Simulation summary

With SevenNet-0 (machine-learned potential), we obtain for a neutral oxygen vacancy in ordered Mg0.5Zn0.5O (R-3m) (vs. pure elements, 28 atoms/cell) a formation energy of 5.66 eV.
With PBEsol, we obtain for a neutral lead vacancy in C4PbSi3 (Pmm2) (vs. pure elements, 32 atoms/cell) a formation energy of 2.47 eV.